Computed values

* TlAsClF3 (P-1): DFT-r2SCAN electron effective mass mn* (density of states) 0.98 m₀, conduction-band effective DOS at 300 K 2.4e+19 per cm³, energy of the next conduction band above the lowest one 0.38 eV, effective mass of a hole (m*h) 3.7 m₀, valence-band density-of-states effective mass 5.2 m₀, hole effective density of states (Nv) at 300 K 2.9e+20 per cm³
* Y₃BO₆ (Cmc2₁): DFT-r2SCAN electron effective mass mn* (density of states) 7.6 m₀, conduction-band effective DOS at 300 K 5.3e+20 per cm³, energy of the next conduction band above the lowest one 0.00 eV, effective mass of a hole (m*h) 1.7 m₀, valence-band density-of-states effective mass 2.9 m₀, hole effective density of states (Nv) at 300 K 1.3e+20 per cm³
* orthorhombic Sr₂Si: DFT-r2SCAN electron effective mass mn* (density of states) 0.34 m₀, conduction-band effective DOS at 300 K 5.1e+18 per cm³, energy of the next conduction band above the lowest one 0.65 eV, effective mass of a hole (m*h) 0.65 m₀, valence-band density-of-states effective mass 1.3 m₀, hole effective density of states (Nv) at 300 K 3.8e+19 per cm³
* LaAuTe₂ (Pm): r2SCAN+rVV10 electron effective mass mn* (density of states) 1.1 m₀, conduction-band effective DOS at 300 K 2.7e+19 per cm³, energy of the next conduction band above the lowest one 1.00 eV, effective mass of a hole (m*h) 0.80 m₀, valence-band density-of-states effective mass 1.6 m₀, hole effective density of states (Nv) at 300 K 5e+19 per cm³
* Sr₃MgGe₂O₈ (C2/c): DFT-r2SCAN electron effective mass mn* (density of states) 0.41 m₀, conduction-band effective DOS at 300 K 6.7e+18 per cm³, energy of the next conduction band above the lowest one 0.83 eV, effective mass of a hole (m*h) 5.2 m₀, valence-band density-of-states effective mass 9.0 m₀, hole effective density of states (Nv) at 300 K 6.7e+20 per cm³
* Cs2LiInBr6 (R-3m): r2SCAN+rVV10 electron effective mass mn* (density of states) 0.85 m₀, conduction-band effective DOS at 300 K 2e+19 per cm³, energy of the next conduction band above the lowest one 0.25 eV, effective mass of a hole (m*h) 2.6 m₀, valence-band density-of-states effective mass 2.3 m₀, hole effective density of states (Nv) at 300 K 9e+19 per cm³
* SrBiPaO₂ (I4mm): DFT-r2SCAN electron effective mass mn* (density of states) 5.5 m₀, conduction-band effective DOS at 300 K 3.2e+20 per cm³, energy of the next conduction band above the lowest one 0.10 eV, effective mass of a hole (m*h) 0.43 m₀, valence-band density-of-states effective mass 2.6 m₀, hole effective density of states (Nv) at 300 K 1e+20 per cm³
* Li₃AgCl₄ (Pmn2₁): DFT-r2SCAN electron effective mass mn* (density of states) 0.51 m₀, conduction-band effective DOS at 300 K 9.2e+18 per cm³, energy of the next conduction band above the lowest one 1.27 eV, effective mass of a hole (m*h) 4.4 m₀, valence-band density-of-states effective mass 17 m₀, hole effective density of states (Nv) at 300 K 1.8e+21 per cm³
* Tl₂Pt₅S₆ (P2₁/c): DFT-r2SCAN electron effective mass mn* (density of states) 2.7 m₀, conduction-band effective DOS at 300 K 1.1e+20 per cm³, energy of the next conduction band above the lowest one 0.00 eV, effective mass of a hole (m*h) 1.4 m₀, valence-band density-of-states effective mass 1.6 m₀, hole effective density of states (Nv) at 300 K 5.2e+19 per cm³
* RbRh5S8 (C2/m): DFT-r2SCAN electron effective mass mn* (density of states) 5.6 m₀, conduction-band effective DOS at 300 K 3.3e+20 per cm³, energy of the next conduction band above the lowest one 0.14 eV, effective mass of a hole (m*h) 1.7 m₀, valence-band density-of-states effective mass 3.1 m₀, hole effective density of states (Nv) at 300 K 1.4e+20 per cm³
* Cu₂TcBr₆ (R3̄): r2SCAN+rVV10 electron effective mass mn* (density of states) 3.1 m₀, conduction-band effective DOS at 300 K 1.4e+20 per cm³, energy difference from the first conduction band to the next with the same spin 0.06 eV, effective mass of a hole (m*h) 2.8 m₀, valence-band density-of-states effective mass 6.4 m₀, hole effective density of states (Nv) at 300 K 4.1e+20 per cm³
* AgPuH₂Br₈ (P1̄): r2SCAN+rVV10 electron effective mass mn* (density of states) 3.1 m₀, conduction-band effective DOS at 300 K 1.3e+20 per cm³, energy difference from the first conduction band to the next with the same spin 0.46 eV, E_CBM(opposite spin) − E_CBM 1.77 eV, effective mass of a hole (m*h) 1.8 m₀, valence-band density-of-states effective mass 3.0 m₀